Computed values

Within PBE0-D3(BJ)//ωB97X-D3(BJ), the gas-phase ion-pair formation e⁻ + AlH(NMe2)2 → Al(NMe2)2⁺ + H⁻ + e⁻ (remark: not checked against measurements) is found to have a thermochemical threshold at 0 K of 9.29 eV.
Within r²SCAN ΔSCF on r²SCAN+rVV10 geometries, a surface Co atom (bonded to H and 7 Si; 0.6 Å below the adsorbate-free surface's top heavy atom) beside reacted H2S (split into SH (on Co and Si) and H (on Co)) on bare CoSi2(111), ending in a Si-Co-Si trilayer (coverage 0.91 per nm²) (remark: its lab check passed, but had no case like this; other products may be lower) is found to have a ΔBE(Co 2p3/2) vs. the substrate peak of 0.00 eV, an initial-state contribution to the Co 2p3/2 core-level shift relative to the substrate peak of 0.08 eV and a final-state contribution to the Co 2p3/2 core-level shift relative to the substrate peak of -0.08 eV.
The reaction Al(HCOO)2* + F* → Al vacancy + AlF(HCOO)2(g) at a top Al atom (originally bonded to 2 O and 2 F) on a-Al$_2$O$_3$ surface, F surface density 7.2 nm⁻² (periodic surface cell, 1.11 nm² in area) was studied in rev-vdW-DF2//r²SCAN+rVV10 (remark: not checked against measurements; a state may be metastable; one patch of a glass that a learned potential made; the surface is metastable, as it has a lower form), where its energy change on desorption of the etch product equals 2.79 eV.
Tetraisopropoxohafnium adsorbed on a full inhibitor layer of butanethiol (bound by BuSH → C4H9* + S* + ½ H2; 2.7 per nm²) on clean (110) surface of tungsten (1.48 nm² of surface per supercell) was studied in optB88-vdW//r²SCAN+rVV10 (remark: not checked against measurements; its electronic state is in doubt), where its molecular E$_{ads}$, negative for exothermic adsorption equals -1.33 eV.
Within r²SCAN-D4//ωB97X-D3(BJ), the gas-phase DEA reaction AlCl(NH2) + e⁻ → Al(NH2) + Cl⁻ (remark: not checked against measurements) is found to have a thermochemical threshold at 0 K of 0.06 eV.
Within rev-vdW-DF2//r²SCAN+rVV10, an inhibitor layer of HCOOH (bound by HCOOH + OH* → CHO2* + H2O) on a-SiO$_2$ (4.1 OH/nm²) (1.45 nm² of surface per supercell) (remark: r2SCAN+rVV10 missed its lab check on layers' densities and losses; one patch of a glass that a learned potential made; the full layer is unfavourable at 200 °C and 100 Pa; the slab has a lower form) is found to have a saturation coverage θ$_{sat}$ (filled until no sites remain or further molecules gain over 0.6 eV less than the first) of 4.1 molecules per nm².
Within PBE0-D4//rev-vdW-DF2, gaseous InI3 in the saturated vapor over solid In2I6 (hypothetical molecular crystal isostructural with its gallium counterpart, space group P21/c, 2 formula units per primitive cell) (remark: the same calculation in rev-vdW-DF2 missed its lab check on differences between like compounds; melting and decomposition are ignored; the real compound may be bridged, and far less volatile) is found to have a mole fraction x at the 1 Torr vapor-pressure temperature of 0.64.
polar o-HfO$_2$ with 6.25% of the cations replaced by Pb and 3.12% of the O sites left vacant as compensation (stress-free, Hf$_{30}$Pb$_2$O$_{62}$ SQS supercell, one configuration) was studied in r²SCAN+rVV10, where its average Bader charge of Pb equals 1.36 e, its average Bader charge of Hf equals 2.72 e and its average Bader charge of O equals -1.36 e.
Within optB88-vdW//rev-vdW-DF2, AlHF(a) → AlF(a) + H(a) on CoAl(110)-Al/Co (remark: this method puts whole depositions too far uphill) is found to have a ΔE$_r$ (each adsorbed species calculated separately) of -0.15 eV.
Within transition-state theory on r²SCAN+rVV10, the reaction O-H* + Mo(PhEt)2 → O-Mo(PhEt)(PhEt·H)* (Mo(PhEt)2 = bis(ethylbenzene)molybdenum) on hydroxylated monoclinic ZrO2(-111), with 4.5 bridging OH per nm² (1.33 nm² cell, gas at 10 Pa) (remark: this method missed its lab check on sticking probabilities; a lower path may exist; the product can fall back, so it assumes a further step that takes 1 s; with estimated vibrations) is found to have a log10 of the net turnover frequency in s⁻¹ at 150 °C, neglecting competing reactions of -8.5, a log10 of the net turnover frequency in s⁻¹ at 250 °C, neglecting competing reactions of -9.7, a log10 of the net turnover frequency in s⁻¹ at 350 °C, neglecting competing reactions of -10.5 and a log10 of the net turnover frequency in s⁻¹ at 450 °C, neglecting competing reactions of -11.0.
Within r²SCAN ΔSCF on r²SCAN+rVV10 geometries, an N atom (in C9H17HfN2O3; bonded to 2 C and Hf, and to Hf of the surface; one of 2 alike) of the adsorbed product of the step O-Hf(C5H5)(NMe2)2* + O3 → O-Hf(C5H5)(NMe2)(NMeCH2-OOOH)* (earlier: HfCp(NMe2)3 binds at O-H and loses NMe2 as HNMe2) on hydroxylated m-HfO$_2$($\bar{1}$11) with terminal and bridging OH coverages of 2.3 and 2.3 nm⁻² (adsorbed at a surface density of 0.76 × 10¹⁴ per cm²) (remark: not checked against measurements; the product may have lower forms) is found to have a N 1s core-level shift relative to N bonded to 2 C and one Hf in gas-phase CpHf(NMe2)3 of 0.20 eV, an initial-state contribution to ΔE$_B$(N 1s), referenced to the N site with one Hf and 2 C neighbors in Hf(C5H5)(NMe2)3(g) of 1.27 eV and a final-state contribution to the N 1s core-level shift relative to N bonded to 2 C and Hf in gas-phase HfCp(NMe2)3 of -1.07 eV.
Within r²SCAN, polar o-HfO$_2$ with 6.25% of the cations replaced by Ca and 3.12% of the O sites left vacant as compensation (stress-free, Hf$_{30}$Ca$_2$O$_{62}$ SQS supercell, one configuration) is found to have a mean static k value at fixed strain of 21.3, an ε$_a$ at fixed strain (static, long axis) of 19.2, a static dielectric constant along b at fixed strain of 22.2 and a static dielectric constant parallel to the polarization axis c at constant strain of 22.6.
polar o-HfO$_2$ with 6.25% of the cations replaced by La and 1.56% of the O sites left vacant as compensation (film orientation (111), -1% biaxial strain, Hf$_{30}$La$_2$O$_{63}$ simulation cell, one quasi-random structure) was studied in HSE06 on r²SCAN+rVV10 geometries (remark: not checked against measurements), where its calculated energy gap (counting any defect levels) equals 5.05 eV.
Within scalar-relativistic ωB97M-V, an isolated neutral S–As atom pair (ΔE = E$_{pair}$ − ΣE_atom, lowest electronic state identified) (remark: not checked against measurements) is found to have a pair potential V(r) at r = 0.2 Å of 9924.6 eV, a pair potential V(r) at r = 0.25 Å of 6142.4 eV, a pair potential V(r) at r = 0.3 Å of 3970.1 eV, a pair potential V(r) at r = 0.35 Å of 2693.2 eV, a pair potential V(r) at r = 0.4 Å of 1910.9 eV and a pair potential V(r) at r = 0.45 Å of 1407.3 eV.
An O atom (bonded to 1 In, 1 Ga and 1 Zn; 2.93 Å from the defect) at interstitial H (charge +1; as a hydroxyl; nearest metals In at 2.5 Å, Ga at 2.6 Å, Ga at 2.7 Å, Zn at 2.7 Å and In at 3.0 Å) in InGaZnO$_4$ (amorphous) was studied in HSE06 on r²SCAN geometries (remark: such values missed their lab check; a learned potential made the glass), where its ¹⁷O QCC (C_Q) equals -5.14 MHz.
An O atom (bonded to H and C, and to Mg of the surface) of intact adsorbed HCOOH on bare, unpassivated (100) MgO (adsorbed at a surface density of 0.71 × 10¹⁴ per cm²) was studied in r²SCAN on r²SCAN+rVV10 geometries (remark: at best metastable, as a reacted form is lower), where its initial-state Bader charge of O (no core hole) equals -1.19 e, its O Bader charge (core-hole state, incl. hole charge) equals -0.80 e and its increase in the adsorbate's Bader electron population with the core hole (an overestimate of the charge transfer) equals 0.22.
self-localized holes in the peroxide configuration (q = +2) in an amorphous In-Ga-O network with 2 In to every 1 Ga (in a few-Å radius around an O site at the VB edge (original nearest neighbors Ga 1.94 Å, In 2.14 Å, In 2.14 Å), E$_F$ at the CB edge, perfect film as reference) was studied in HSE (remark: a learned potential made the glass; not checked against measurements, and a related check on crystals missed; one site in one model), where its defect formation energy, q = +2 equals 2.47 eV.
a single Mo adatom on the Cu(111) surface whose outermost layer is one-quarter Ta was studied in RPBE (remark: the same calculation in r2SCAN+rVV10 missed its lab check on metal adatoms; the adatom is metastable, as it's lower once it enters or rearranges the surface; the adatom is partly embedded, or the surface buckles under it; functionals disagree on its spin; the added element's arrangement is assumed), where its E$_{ads}$ (vs. isolated atom, negative = bound) equals -3.572 eV.
V_O–H complex near the a-Al$_2$O$_3$/a-In$_3$GaZn$_2$O$_8$ interface (1.3 Å into the a-Al$_2$O$_3$ from interface 1) was studied in HISS (remark: one site in one model; includes a wider rearrangement of the stack; not checked against measurements), where its energy required to remove the H atom to a free neutral atom at fixed defect charge +1 equals 3.89 eV.
Within GGA-PBEsol, migration of the Mo$_\text{Ta}$–V$_\text{Ta}$ pair in body-centered cubic Ta (path: the lowest for long-range travel) (remark: this method missed its lab check) is found to have a minimum eigenvalue of ΔP$_{ij}$ = P$_{ij}$(saddle) − ⟨P$_{ij}$(ground state)⟩, averaged over orientations, P being the elastic dipole tensor (positive for expansion) of -0.4 eV, a ΔP$_2$ (ΔP$_1$ ≤ ΔP$_2$ ≤ ΔP$_3$), principal values of the saddle-point elastic dipole minus the orientation-averaged ground-state dipole, positive = expansive of 2.0 eV and a maximum eigenvalue of the elastic dipole difference P$_{saddle}$ − ⟨P$_{gs}$⟩, with ⟨ ⟩ the average over orientations (positive = expansive) of 2.0 eV.
Within r²SCAN+rVV10, iron replacing germanium in α-GeTe is found to have a Bader charge on Fe for defect charge state q = 0 of 0.77 e and a Bader charge on Fe for defect charge state q = -1 of 0.55 e.
Zn at the coincidence interface of Cu(111) with two sheets of graphene (substituting on the most compressed Cu site, one solute atom per 0.66 nm², matched at 12:13 surface cells, rotated by 16.1°, graphene strained by -1.5% and -1.5%) was studied in r²SCAN+rVV10 (remark: not checked against measurements; an idealized interface, with no sites tried inside the graphene), where its energy change on moving the solute from a substitutional site in bulk Cu to the segregation site equals 0.05 eV.
Within PBEsol (partly with r²SCAN force constants) + T-matrix and Boltzmann transport, a rhenium substitutional in diamond cubic Si (charge state -1, free-carrier scattering neglected, defect concentration 1 × 10²⁰ cm⁻³) (remark: the same calculation in r2SCAN missed its lab check on dopants that give free carriers; from a small supercell, whose images affect the defect strongly) is found to have an average phonon-defect scattering rate at 1 THz due to the mass difference only of 1.5 ns⁻¹, an average phonon-defect scattering rate at 1.5 THz due to the mass difference only of 15 ns⁻¹, an average phonon-defect scattering rate at 2 THz due to the mass difference only of 270 ns⁻¹, an average phonon-defect scattering rate at 3 THz due to the mass difference only of 79 ns⁻¹, an average phonon-defect scattering rate at 4 THz due to the mass difference only of 50 ns⁻¹ and an average phonon-defect scattering rate at 6 THz due to the mass difference only of 59 ns⁻¹.
Within ωB97M-V//ωB97X-D3(BJ), the gas-phase dissociation Zn(OiPr)2⁻ → Zn(OiPr)⁻ + OiPr (remark: not checked against measurements) is found to have a reaction energy for dissociation at 0 K of 2.34 eV.